BaZrTeO6 (space group P312) by PBE0 → net moment 0.00 μB per atom
KNa2Pb3Mg3In3Se12 (space group I222), (101) surface by r2SCAN → surface energy 0.32 J/m²
Sc2Hf5N8 (space group Immm) by r2SCAN → volume 12.0 Å³ per atom
TaCrGe (space group P-62m) by PBEsol → shear modulus 111 GPa, Young's modulus 287 GPa